Q: What does PBEsol give for a (100) slab of rutile IrO₂ (6.7 Å thin film)?
A: The E_vac − E_F is 6.26 eV.

Task: estimate the PBEsol result for a slab cut parallel to the (110) plane of HfCd (~9 Å thick ({100} of the parent cubic lattice), outermost Cd replaced by Ga).
Answer: average nearest-neighbor distance ⟨d_NN⟩ 2.940 Å, z_max − z_min of the atomic positions 6.186 Å and distance from a substituted site to the nearest host atom in the film 2.951 Å

Task: estimate the PBEsol result for PdNiBi₂ (P3̄m1).
Answer: C13 89.21 GPa, C33 148.3 GPa and C44 48.30 GPa

Task: estimate the LDA result for a (110) slab of chalcopyrite CdSiAs₂ (8.5 Å thin film).
Answer: surface formation energy 0.72 J/m2

Task: estimate the PBEsol result for a (001) slab of karrooite (MgTi₂O₅) (Cmcm) (10.0 Å thin film).
Answer: EA 3.86 eV

Task: estimate the r2SCAN result for a (010) slab of In₃Ga₃Sb₂As₄ (Cm) (6.4 Å thin film).
Answer: EA 4.47 eV

Task: estimate the LDA result for a sheet of SnGeS2Se2 (Cm) (1 layer).
Answer: E_vac − E_VBM 6.05 eV

Q: What does PW91 give for ferroelectric orthorhombic HfO₂?
A: The calculated band gap is 4.27 eV.
Experiment gives HfO2 (phase not stated) a band gap of 6.0 eV.